β-Si3N4(0001) with 6.0 NH2 and 6.0 NH per nm², reaction N-HfCl2(NH2)* + NH3 → N-HfCl(NH2)2* + HCl (co-reactant's ligand exchange; following N-H* + HfCl4 → N-HfCl3* + HCl and then N-HfCl3* + NH3 → N-HfCl2(NH2)* + HCl; the grafted Hf is bonded to one N and three NH2 of the surface), 1.50 nm² cell
functional: transition-state theory on r2SCAN+rVV10
remark: this method missed its lab check on barriers; the products lie above the transition state
common logarithm of the barrier-crossing frequency per free site, in s⁻¹, from the gas at 1 Torr and 100 °C: -4.1
common logarithm of the barrier-crossing frequency per free site, in s⁻¹, from the gas at 1 Torr and 200 °C: -2.8
common logarithm of the barrier-crossing frequency per free site, in s⁻¹, from the gas at 1 Torr and 300 °C: -1.9
common logarithm of the barrier-crossing frequency per free site, in s⁻¹, from the gas at 1 Torr and 400 °C: -1.2
common logarithm of the rate constant in s⁻¹ for going from an intermediate over the barrier at 100 °C: -1.5
common logarithm of the rate constant in s⁻¹ for going from an intermediate over the barrier at 200 °C: 1.5

sinoite (N$_{2}$OSi$_{2}$), oxygen on the nitrogen site (O$_{\mathrm{N}}$), charge -1, atom: O with 2 Si at 1.59 to 1.70 Å, part of the defect
functional: r2SCAN meta-GGA
remark: the vacancy's electrons may be shared out unevenly
net Bader charge on O in the ground state: -1.65 e
Bader charge difference Δq of O (defective minus pristine crystal): -0.01 e

the reaction CH3CH(C)NC(CH3)O* → CH3C(O)N* + CH3CHC* on Co(0001)
functional: r2SCAN+rVV10//rev-vdW-DF2
remark: not checked against measurements
reaction energy with each species adsorbed separately: -0.51 eV

gaseous SiH3(NCO), name: (isocyanato)silane
functional: ωB97M-V//ωB97X-D3(BJ)
N 2p weight in the hole orbital created by vertical ionization: 47 %
O 2p weight in the hole orbital created by vertical ionization: 29 %
H 1s weight in the hole orbital created by vertical ionization: 18 %
RMS radius of the vertically ionized orbital: 1.9 Å

transition state 1 in the aqueous-phase Si–O scission of the SiO$_{2}$ model cluster Si(OSiH$_{3}$)(OH)$_{2}$-OSiH$_{3}$ by HF, 3 further explicit waters, etchant at 1 mol/L, associative path; at this point: Si-F forms and 2 H transfers
functional: ωB97M-V/SMD//B3LYP-D4
Si–O(leaving group) Wiberg bond index: 0.69
IAO partial charge of the central Si: 1.90 e
leaving-oxygen IAO charge: -1.02 e
bond order (Wiberg) of the nascent Si–F bond: 0.25

Si(100) 2×1 with both atoms of every dimer bearing one H, etch step (*Si)2SiF2 + H2O(g) → (*Si)SiF2(OH) + *SiH (H2O breaking the Si-Si back bond; once the site has reacted with 1 HF), 1.18 nm² cell
functional: rev-vdW-DF2//r2SCAN+rVV10
remark: not checked against measurements
pre-reaction adsorption energy, negative for a bound state: -0.19 eV
energy change from the separated reactants to the product: -0.73 eV

a-InGaZnO (In:Ga:Zn = 2:1:2), Zn atom (bonded to 4 O; 3.70 Å from the defect) at an O vacancy holding one H (charge +1; as H on metal; the missing O was bonded to 3 In and 1 Ga; nearest metals Ga at 1.8 Å, In at 2.4 Å, In at 2.5 Å, In at 2.5 Å and Ga at 3.6 Å)
functional: HSE06 on r2SCAN geometries
remark: such values missed their lab check; a learned potential made the glass
electric quadrupole interaction constant C_Q(⁶⁷Zn): -26.3 MHz

Cl atom loss from gaseous MnO$_{3}$Cl to form MnO$_{3}$
functional: B2GP-PLYP-D3(BJ)//ωB97X-D3(BJ)
remark: not checked against measurements; the double hybrid and the other functionals disagree
BDE(0 K): 3.80 eV

isolated neutral P–Tl diatomic system, lowest electronic state found, classical scattering by the repulsive part of the potential, by centre-of-mass energy
functional: scalar-relativistic r2SCAN
remark: not checked against measurements
diffusion cross-section Q⁽¹⁾ at E = 100 eV: 4.22 Å²
diffusion cross-section Q⁽¹⁾ at E = 300 eV: 2.63 Å²
diffusion cross-section Q⁽¹⁾ at E = 1000 eV: 1.42 Å²
diffusion cross-section Q⁽¹⁾ at E = 3000 eV: 0.717 Å²

cubic BN, tungsten substitutional on boron (W$_{\mathrm{B}}$), neutral, 1 unpaired electron
functional: HSE06 (partly with r2SCAN force constants) + T-matrix and Boltzmann transport
remark: the same calculation in r2SCAN missed its lab check; leaves out scattering by the defect's spin or reorientation; from a small supercell, whose images affect the defect strongly; the force constants are rough
defect concentration n$_{d}$ that lowers κ$_{L}$ by 10% at 300 K: 1.8e+18 cm^-3
defect concentration n$_{d}$ that lowers κ$_{L}$ by 50% at 300 K: 3.6e+19 cm^-3

trifluoroacetylacetone (enol) adsorbed on Ru(0001), with a quarter layer of O in hcp hollows (2×2), coverage 0.99 per nm², intact
functional: r2SCAN+rVV10
remark: not checked against measurements
adsorption energy, defined as E(adsorbate/surface) − E(surface) − E(free adsorbate): -1.49 eV

monoclinic HfO$_{2}$, mercury substitutional on hafnium (Hg$_{\mathrm{Hf}}$), net spin 1 μB at charge -3 and 0 μB at charge -4, in a metastable form at charge -4
functional: DD-r2SCAN
remark: one charge is never the lowest (negative U); one vibration describes it poorly; the host also self-traps holes; such barriers missed their lab check, and real ones can be far lower
hole capture barrier from Marcus theory (initial charge state -4): 1.91 eV